calcium selenate (CaSeO4) (space group No. 82) / GGA-PBEsol / lowest optical phonon at the zone centre (negative if imaginary) 50.47 cm⁻¹ / mean electronic relative permittivity 2.031 / long-wavelength refractive index (mean over directions) 1.425 / birefringence (extraordinary less ordinary index) -0.001
Pb2Fe2OS2F2 (space group I4/mmm), -1% biaxial strain in the (001) plane / r²SCAN (remark: doubtful: the run may have ended in a false, metastable or unconverged electronic or spin state) / lowest optical phonon at the zone centre (negative if imaginary) 43.11 cm⁻¹
In2GaSb3 (space group P3m1) / r²SCAN / lowest optical phonon at the zone centre (negative if imaginary) 24.54 cm⁻¹
double perovskite Sr2AlTaO6 (space group Fm-3m), -2.4% uniaxial strain along [001] / r²SCAN / lowest optical phonon at the zone centre (negative if imaginary) -34.70 cm⁻¹
C3Si7 (space group No. 119) / GGA-PBEsol / lowest optical phonon at the zone centre (negative if imaginary) -666.2 cm⁻¹
Cu3Ir4 (space group No. 146), at p = 20 GPa / HSE06 / lowest optical phonon at the zone centre (negative if imaginary) 116.3 cm⁻¹
NaCuC2 (space group P4/mmm), -1% biaxial strain in the (110) plane / r²SCAN / lowest optical phonon at the zone centre (negative if imaginary) 99.14 cm⁻¹
TlRbTe (space group No. 160) / GGA-PBEsol / lowest optical phonon at the zone centre (negative if imaginary) 63.01 cm⁻¹ / mean electronic relative permittivity 6.601 / long-wavelength refractive index (mean over directions) 2.569
bismuth niobate (BiNbO4) (space group No. 13), lattice parameters set to InNbO4 values / GGA-PBEsol / lowest optical phonon at the zone centre (negative if imaginary) 86.94 cm⁻¹
Ir5Co (space group No. 123) / HSE06 / lowest optical phonon at the zone centre (negative if imaginary) 77.05 cm⁻¹
CuTlTe2 (space group I-42d), -1.5% biaxial strain in the (001) plane, other dimensions held / GGA-PBEsol / lowest optical phonon at the zone centre (negative if imaginary) 33.87 cm⁻¹
Sn3Cu2 (space group No. 164) / GGA-PBEsol / lowest optical phonon at the zone centre (negative if imaginary) 63.21 cm⁻¹
BiHfLaO6 (space group No. 149) / GGA-PBEsol / lowest optical phonon at the zone centre (negative if imaginary) 71.29 cm⁻¹ / mean electronic relative permittivity 4.912 / long-wavelength refractive index (mean over directions) 2.216 / birefringence (extraordinary less ordinary index) -0.276
Ti3Zr3Ge2As (space group No. 189), under biaxial strain of +2% in the (0001) plane, other dimensions fixed / r²SCAN / lowest optical phonon at the zone centre (negative if imaginary) 130.4 cm⁻¹
CdCa4Ba (space group No. 123), under biaxial strain of +3% in the (001) plane, other dimensions fixed / AM05 / lowest optical phonon at the zone centre (negative if imaginary) 43.03 cm⁻¹
Zn3CdCa2Te6 (space group No. 156) / PET-OMat-S (machine-learned potential) / lowest optical phonon at the zone centre (negative if imaginary) -33.20 cm⁻¹
TiAlSe (space group P4/nmm), on the lattice of ZrAlSe / optPBE-vdW / lowest optical phonon at the zone centre (negative if imaginary) 71.93 cm⁻¹
BaBiBO4 (space group C2/m) / SevenNet-l3i5 (machine-learned potential) / lowest optical phonon at the zone centre (negative if imaginary) 32.05 cm⁻¹
Zn6MgSe7 (space group No. 160) / PET-OMat-S (machine-learned potential) / lowest optical phonon at the zone centre (negative if imaginary) 26.09 cm⁻¹ / mean lattice thermal conductivity at 300 K 11.00 W/(m K) / lattice thermal conductivity across the c axis at 300 K 11.36 W/(m K) / lattice thermal conductivity along the c axis at 300 K 10.29 W/(m K) / mean lattice thermal conductivity at 300 K with a single isotope of each element 11.49 W/(m K)
Al2Mg2Te4Se (space group No. 164), uniaxial strain ∥ [1-100]: +1% / rVV10 / lowest optical phonon at the zone centre (negative if imaginary) 27.48 cm⁻¹
Al3Pd2Y (space group No. 191) / GGA-PBEsol / lowest optical phonon at the zone centre (negative if imaginary) 113.1 cm⁻¹ / resistivity from phonons at 300 K (in the basal plane) 19.68 μΩ cm / resistivity from phonons at 300 K (along c) 11.32 μΩ cm / electron-phonon coupling constant λ 0.424 / electrons' mean free path at 300 K 9.815 nm
Si4GeC3 (space group No. 215), -0.8% equibiaxial strain in (001) / GGA-PBEsol / lowest optical phonon at the zone centre (negative if imaginary) 196.6 cm⁻¹
silicon carbide (SiC) (space group No. 44), +1.6% equibiaxial strain in (100) / r²SCAN / lowest optical phonon at the zone centre (negative if imaginary) 274.7 cm⁻¹ / mean lattice thermal conductivity at 300 K 186.5 W/(m K) / mean lattice thermal conductivity at 300 K with a single isotope of each element 203.6 W/(m K); vs measured: unstrained SiC (phase not stated): thermal conductivity = 5 W/(cm K)
RbLa2NaTe4 (space group No. 10) / B3LYP / lowest optical phonon at the zone centre (negative if imaginary) 32.40 cm⁻¹